## clinopyroxene ZnSiO$_{3}$, temperature: 300 K
r2SCAN meta-GGA results
cubic anharmonicity of the forces at classical thermal amplitudes as a percentage of the harmonic term: 13
percentage contribution of four-phonon processes to the scattering of heat-carrying phonons: 18
percent of lattice heat conduction due to interband phonon tunneling: 18

## La$_{3}$NS$_{3}$ [Pnma], hole-type charge carriers
r2SCAN+SOC results
Seebeck coefficient S at room temperature and doping concentration 1e+18 cm⁻³: 635 μV/K
Seebeck coefficient S at room temperature and doping concentration 1e+19 cm⁻³: 436 μV/K
Seebeck coefficient S at room temperature and doping concentration 1e+20 cm⁻³: 240 μV/K
Seebeck coefficient S at room temperature and doping concentration 1e+21 cm⁻³: 80 μV/K

## L12 LaTl$_{3}$
PBEsol+SOC results
median phonon energy weighted by contribution to the resistivity at 77 K: 6.8 meV

## YP$_{7}$ [P2$_{1}$/c]
r2SCAN+SOC results
remark: The undoped crystal's own electrons and holes change the coefficient by 10 μV/K or more up to 10¹⁸ per cm³ at 600 K and up to 10¹⁹ at 900 K, and the second set's often at heavier doping and lower temperature too. Those values, of which some even have their sign reversed, hang on the gap, and on giving electrons and holes the same relaxation time. r2SCAN usually makes a gap too narrow. HSE06 gives these bands a gap of 1.14 eV
intrinsic S(600 K) along the σ$_{max}$ axis: -339 μV/K
intrinsic S(900 K) along the σ$_{max}$ axis: -297 μV/K
600 K undoped thermopower along the axis of second-highest σ: 434 μV/K
900 K undoped thermopower along the axis of second-highest σ: 248 μV/K
intrinsic Seebeck coefficient along the least conductive principal axis at 600 K: 10 μV/K
intrinsic Seebeck coefficient along the least conductive principal axis at 900 K: -7 μV/K

## Ba$_{3}$V$_{4}$O$_{13}$ [C2/c], barium 3d5/2 core state
HSE06 hybrid DFT results
binding energy relative to the valence band maximum: 772.97 eV

## RbMn$_{2}$Cl$_{5}$ [Cmcm], temperature: 300 K
r2SCAN+U+rVV10 results
phonon frequency at 50% of cumulative κ$_{lat}$ (grain size 100 nm): 41 cm⁻¹
phonon frequency at 90% of cumulative κ$_{lat}$ (grain size 100 nm): 127 cm⁻¹

## YAl$_{3}$C$_{3}$ [P6$_{3}$/mmc], hole-type charge carriers
r2SCAN+SOC results
remark: The undoped crystal's own electrons and holes change the coefficient by 10 μV/K or more up to 10¹⁸ per cm³ at 300 K, up to 10¹⁹ at 600 K and up to 10²⁰ at 900 K, and the second set's often at heavier doping and lower temperature too. Those values, of which some even have their sign reversed, hang on the gap, and on giving electrons and holes the same relaxation time. r2SCAN usually makes a gap too narrow. HSE06 gives these bands a gap of 0.60 eV
Seebeck coefficient S at T = 600 K and doping concentration 1e+18 cm⁻³: -44 μV/K
Seebeck coefficient S at T = 600 K and doping concentration 1e+19 cm⁻³: 158 μV/K
Seebeck coefficient S at T = 600 K and doping concentration 1e+20 cm⁻³: 133 μV/K
Seebeck coefficient S at T = 600 K and doping concentration 1e+21 cm⁻³: 62 μV/K

## rhombohedral Ba₂AuN [R-3m]
r2SCAN+rVV10 results
per-axis rms displacement of Ba atoms from equilibrium at 0 K: 0.041 Å
per-axis rms displacement of Au atoms from equilibrium at 0 K: 0.051 Å
per-axis rms displacement of N atoms from equilibrium at 0 K: 0.076 Å